Calculated properties

Au-Ag-In-Sn compound AuAgInSn (No. 10), 2 + 2 superlattice | DFT (PBEsol) | energy of formation -0.1 eV/atom
In3AlAs2P2 (Pmm2), 2 + 2 superlattice | DFT (PBE) | mean distance from As to its 4 nearest neighbours 2.610 Å